DFT results

At the derived from HSE06, and from the study of self-trapping (r2SCAN, with the carrier's self-interaction removed), with any spin-orbit correction level, Li2GeO3 (Cmc21) shows a calculated conduction band minimum relative to the small hole polaron level, with any spin-orbit correction to Eg of 3.34 eV. According to r2SCAN, YMgNi (Cmcm) has a net magnetization of 0.00 Bohr magnetons per atom. According to HSE06, ordered AlSb0.125As0.875 (F-43m) has a volume of 23.7 Å³/atom. According to r2SCAN, Ni2HTeO6 (P1) has a net magnetization of 0.00 Bohr magnetons per atom. At the r2SCAN level, TiRuGe (Ima2) shows a crystal elongation from the Wulff construction of 1.02, a degree of flatness of the equilibrium particle shape of 1.11, a dominant facet family's share of the equilibrium crystal shape (ECS) area of 38 %, an average surface energy γ_avg of the Wulff particle of 2.01 J m⁻², a formation energy of a 5 nm nanoparticle of -0.487 eV per atom and a particle sphericity from the Wulff construction of 0.95. According to r2SCANh, Pb24Ti7SnO40 (P1) has a formation energy per atom of -1.85 eV per atom. According to PET-MAD, by classical dynamics, Rh2Si (Pnma) (temperature: 1600) has a mean linear thermal expansion coefficient from 300 to 1600 K by molecular dynamics with a universal interatomic potential of 12.5 ppm/°C. According to r2SCAN+rVV10, CsGaTe2 (C2/c) has a formation energy per atom of -0.87 eV per atom. According to r2SCAN, CdTi4N3 (P63/mmc) has a bulk elastic modulus of 191 GPa. According to the study of doping limits (r2SCAN+rVV10, against HSE06's band edges), BiMgScSe4 (P2/m) has an EC − EF at the n-type doping limit of 0.91 eV, a p-type pinning energy relative to the VBM of 0.09 eV and a higher of the two doping limits, each measured into the gap from its band edge of 0.91 eV. At the r2SCAN+rVV10 level, Hg7Cd8TaTe8Se8 (P1) shows a G of 12 GPa and a Young's modulus E of 32 GPa. At the r2SCAN+rVV10 level, Ga8SnGeSb4Te2 (P-42m) shows a volume of 28.1 Å³/atom. According to r2SCAN+rVV10, the (100) face of BiTeSe4 (P2/m) has a surface energy per unit area of 0.19 J m⁻². At the LDA level, ZrTaC2 (R-3m) shows a theoretical density of 10.66 g/cc, an E_hull (compound itself excluded from the hull) of -18 meV atom⁻¹ and a density of states at the Fermi level of 0.28 per eV per atom. According to r2SCAN, FeIr3O8 (Immm) has a crystal elongation from the Wulff construction of 1.07, a degree of flatness of the equilibrium particle shape of 1.24, a dominant facet family's share of the equilibrium crystal shape (ECS) area of 38 %, an average surface energy γ_avg of the Wulff particle of 1.627 J m⁻², a formation energy of a 5 nm nanoparticle of -0.934 eV per atom and a particle sphericity from the Wulff construction of 0.92. At the r2SCAN level, Dy2Pt3Si5 (Ibam) (remark: 4f levels left out) shows a calculated energy gap of 0.00 eV. According to r2SCAN, CdNb15N16 (Fmm2) has a theoretical density of 8.33 g/cc, an E_hull (compound itself excluded from the hull) of 112 meV atom⁻¹, a cohesive energy (E_coh) of 6.61 eV per atom and a density of states at the Fermi level of 0.23 per eV per atom. At the r2SCAN level, SrPd2Al9 (I41/amd) shows a theoretical density of 4.33 g/cc, an E_hull (compound itself excluded from the hull) of 22 meV atom⁻¹, a cohesive energy (E_coh) of 3.96 eV per atom and a density of states at the Fermi level of 0.39 per eV per atom. According to G0W0 from r2SCAN, defect chalcopyrite CdGa2Se4 (start: r²SCAN) has a smallest direct energy gap from single-shot GW with r²SCAN orbitals and eigenvalues of 2.80 eV and a direct QP gap minus fundamental QP gap (G_0W_0 from r2SCAN) of 0.00 eV. When CdGa2Se4 (I-4) is measured, the smallest direct gap is 2.43 eV (direct, optical absorption). At the r2SCAN level, the (001) surface of Y4Fe3Al16 (P4/mmm) shows a r2SCAN E_ads(N2, molecular) of -1.17 eV. At the r2SCAN+rVV10 level, MgZn4O5 (P3m1) (remark: or more) shows a hole effective mass in the heaviest direction of 50 m_e. According to G0W0 from r2SCAN, LiInSiO4 olivine has an offset of the lowest direct bandgap above the fundamental bandgap in one-shot GW before excitonic corrections of 0.06 eV. At the r2SCAN level, the (10-11) face of Pd4Al3Si (R3) shows a surface energy per unit area of 1.42 J m⁻². According to HSE06, LaGeSe3 (P21/c) has a calculated energy gap of 2.31 eV.